We ran r2SCAN meta-GGA on low cristobalite (SiO2) (+1% (110) biaxial strain) and found that its lowest optical phonon at the zone centre (negative if imaginary) is 39.37 cm⁻¹.
When CoPt2Sn (space group P4/mmm, tetragonal) (at the lattice parameters of RhPt2Sn) is calculated with HSE06 hybrid DFT (remark: doubtful: the run may have ended in a false, metastable or unconverged electronic or spin state), the lowest optical phonon at the zone centre (negative if imaginary) is 49.09 cm⁻¹.
When Nb4Au3 (space group P6/mmm, hexagonal) is calculated with MACE-MPA-0 (machine-learned potential), the lowest optical phonon at the zone centre (negative if imaginary) is 46.71 cm⁻¹.
We ran rVV10 on CsScS2 (space group P63/mmc, hexagonal) (under uniaxial strain of -3% in the [1-100] direction) and found that its lowest optical phonon at the zone centre (negative if imaginary) is 48.79 cm⁻¹.
We ran r2SCAN meta-GGA on YGaAl2N4 (space group Pmm2) and found that its lowest optical phonon at the zone centre (negative if imaginary) is 131.2 cm⁻¹, its mean electronic relative permittivity is 5.401 and its long-wavelength refractive index (mean over directions) is 2.324.
We ran DFT (PBEsol) on HfWGaC (space group P-3m1, trigonal) and found that its lowest optical phonon at the zone centre (negative if imaginary) is 62.31 cm⁻¹, its resistivity from phonons at 300 K (in the basal plane) is 28.05 μΩ cm, its resistivity from phonons at 300 K (along c) is 111.6 μΩ cm, its electron-phonon coupling constant λ is 0.546 and its electrons' mean free path at 300 K is 6.422 nm.
When HfNb5 (space group Cmmm, orthorhombic) is calculated with r2SCAN meta-GGA, the lowest optical phonon at the zone centre (negative if imaginary) is 86.86 cm⁻¹.
We ran DFT (PBEsol) on ZnV2O4 (space group Fd-3m) (remark: not the ground state) and found that its lowest optical phonon at the zone centre (negative if imaginary) is -28.16 cm⁻¹.
When Ge4SiC3 (space group P3m1) is calculated with DFT-LDA, the lowest optical phonon at the zone centre (negative if imaginary) is 48.78 cm⁻¹.
When Fe3Ge (space group Fm-3m) (+2.4% uniaxial strain along [111]) is calculated with MACE-MPA-0 (machine-learned potential), the lowest optical phonon at the zone centre (negative if imaginary) is 180.6 cm⁻¹.
We ran MACE-MPA-0 (machine-learned potential) on NbPt2 (space group I4/mmm) and found that its lowest optical phonon at the zone centre (negative if imaginary) is 107.7 cm⁻¹.
We ran HSE06 hybrid DFT on NbNi4 (space group I4/m, tetragonal) and found that its lowest optical phonon at the zone centre (negative if imaginary) is 177.1 cm⁻¹.
When YCuZn4 (space group R3m, rhombohedral) is calculated with DFT (PBEsol), the lowest optical phonon at the zone centre (negative if imaginary) is 74.30 cm⁻¹.
We ran SevenNet-0 (machine-learned potential) on TiPtAu2 (space group Cmcm, orthorhombic) (remark: doubtful: it relaxed to a cell whose proportions differ from the given one's by over 8%) and found that its lowest optical phonon at the zone centre (negative if imaginary) is 18.09 cm⁻¹.
When Rh3Si (space group P4/mmm) is calculated with DFT (PBEsol), the lowest optical phonon at the zone centre (negative if imaginary) is 102.0 cm⁻¹.
When CaF2-type FeSi2 (+3.6% (001) biaxial strain) is calculated with PET-OMat-S (machine-learned potential), the lowest optical phonon at the zone centre (negative if imaginary) is 262.3 cm⁻¹.